First-principles data

We ran r2SCAN+U on triclinic AgF14Fe4 (P-1) (remark: not an altermagnet) and found that its maximum spin polarization of the current over all directions is 0.00 %, its maximum altermagnetic spin splitting is 0.00 eV and its average altermagnetic (AM) splitting of opposite-spin bands is 0.000 eV. When hexagonal Sc2Sn (P-62m) is calculated with derived from the RPA on formation and cohesion (on r2SCAN's orbitals), the compound formation energy per tin atom in the random phase approximation is -1.59 eV. We ran r2SCAN+U on tetragonal CrMo2O6 (P42/mnm) and found that its average volume per atom is 10.9 Å3/atom. We ran r2SCAN on orthorhombic Fe2Mn2Nb2Si5 (Ibam) and found that its theoretical Eg is 0.00 eV. We ran r2SCAN on rhombohedral C3N6Y2 (R-3c) and found that its density is 2.77 g cm⁻³, its energy relative to competing phases is 7 meV per atom and its crystal binding energy relative to isolated atoms is 6.37 eV per atom. Experiment gives BeF2 (quartz type, P3121) a formation enthalpy of -1026.8 kJ/mol (298 K). We ran r2SCAN0 on tetragonal BeF2 (P42/nmc) and found that its formation energy per atom is -3.54 eV per atom. We ran r2SCAN on trigonal Ag2TcZn (P-3m1) (remark: the magnetic order is undecided) and found that its highest magnetic moment on any atom is 1.02 Bohr magnetons, its saturation magnetization is 0.00 T, its magnitude of the spin polarisation of the Fermi-level density of states is 0.00 % and its min(E_non-FM) − EFM is -1 meV per magnetic atom. When orthorhombic GdN4NbSi (Fddd) is calculated with r2SCAN (remark: the magnetic order is undecided), the magnetic moment per atom is 0.00 Bohr magnetons per atom. We ran HSE06 on tetragonal MnO6Os2 (P42/mnm) and found that its theoretical Eg is 0.00 eV. When monoclinic Mn3NiSi4 (P21) is calculated with r2SCAN, the average volume per atom is 11.5 Å3/atom. When tetragonal Ca2CuFe2O7Sr (P4/mmm) (transition: Néel) is calculated with r2SCAN+U linear response, Monte Carlo, the antiferromagnetic ordering temperature T_N from linear-response exchange parameters is 509 K. When a (20-21)-oriented hexagonal MnSb3Ti2 surface (P63/mmc) is calculated with r2SCAN, the surface energy is 1.03 J/m^2. We ran r2SCAN on hexagonal In2Mo3N6 (P63/mcm) (spin polarization neglected) and found that its average volume per atom is 11.4 Å3/atom. We ran r2SCAN+rVV10 on orthorhombic Ag3ScTe5Zr (C2221) and found that its density is 6.98 g cm⁻³, its energy relative to competing phases is 97 meV per atom and its crystal binding energy relative to isolated atoms is 3.84 eV per atom. We ran r2SCAN on orthorhombic B2CO (Pmn21) and found that its bulk modulus B0 is 192 GPa. When Rh2VGe (I4/mmm) is calculated with r2SCAN, the shear elastic modulus is 88.6 GPa and the tensile modulus is 235 GPa. We ran r2SCAN on Fe3Co4 (R-3) and found that its formation energy per atom is -0.18 eV per atom. We ran r2SCAN on orthorhombic Cr2Ge (Cmcm) and found that its magnetic moment per atom is 0.00 Bohr magnetons per atom. When BiTiO3 (Fd-3m) is calculated with r2SCAN+U+rVV10, the average volume per atom is 13.1 Å3/atom. We ran r2SCAN on monoclinic ordered Ta0.5Nb0.5Os4 (C2) and found that its average volume per atom is 14.7 Å3/atom. We ran r2SCAN+U on MnZrF8 (C2) and found that its average discharge voltage to a 1.5 V cutoff vs. Li metal is 3.42 V, its specific capacity Q for Li at potentials ≥ 1.5 V is 360 mAh/g and its volume expansion on discharge to 1.5 V vs. Li metal is 8 %. We ran HSE06 on Al2SnTe (I-42d) and found that its theoretical Eg is 1.64 eV. When triclinic La6O10 (P-1) is calculated with r2SCAN, the average volume per atom is 16.4 Å3/atom. We ran MS2 on tetragonal HfNb2S2Ta (P4mm) and found that its bulk modulus B0 is 83 GPa. When Co3SiW2 Laves phase is calculated with r2SCAN, the shear elastic modulus is 174 GPa and the tensile modulus is 441 GPa. We ran HSEsol on triclinic Li3RbS4Ti (P-1) and found that its magnetic moment per atom is 0.00 Bohr magnetons per atom. When orthorhombic AsCoLiO4 (Pnma) is calculated with derived from the RPA on the spins' coupling (on r2SCAN+U's orbitals), the RPA stabilisation of the most favourable antiparallel state with respect to the ferromagnet is 10 meV per magnetic atom. When LuIrO4 (P2/c) is calculated with r2SCAN, the density is 9.83 g cm⁻³, the energy relative to competing phases is 77 meV per atom, the crystal binding energy relative to isolated atoms is 5.83 eV per atom and the total DOS at the Fermi energy is 0.19 per eV per atom. When Na2Mg6(CO3)7 (P321) is calculated with HSE06 (remark: the crystal is unstable), the ΔE for CO2 release is 1.01 eV per molecule. We ran r2SCAN on trigonal GdO4Zn3 (P3) (remark: the magnetic order is undecided) and found that its magnetic moment per atom is 0.10 Bohr magnetons per atom. When SiSe3 (Cc) is calculated with r2SCAN+rVV10, the density is 4.02 g cm⁻³, the energy relative to competing phases is 31 meV per atom and the crystal binding energy relative to isolated atoms is 3.58 eV per atom. We ran HSE06 on rhombohedral O6RhSc3 (R-3) and found that its theoretical Eg is 3.86 eV.